Computed values

Compound; Symmetry; Case; Theory; Work function [eV]; lab value
NiPdSi2(100); Pmn2_1; 8.5 Å thick; PBEsol; 4.80; -
ZrWC2(11-20); P-6m2; 9.3 Å thick; LDA; 3.58; -
TiS; -; (11-20) surface slab, thickness ≈ 11 Å, Te substituted for the outermost S; PBEsol; 3.77; -
TaW; P2/m; (010) surface, 11.3 Å film; r2SCAN; 4.84; -
VBGe2(11-20); P3m1; 7.2 Å thick; LDA; 4.65; -
C49 TiSi2; Cmcm; (001) surface, 8.9 Å film; PBE; 4.49; TiSi2 (Fddd): work function 4 eV
L10 NiCu(110); -; 10.5 Å thick; PBEsol; 4.98; -
WP; -; (100) surface slab, thickness ≈ 11 Å, N substituted for the outermost P; revPBE; 4.53; -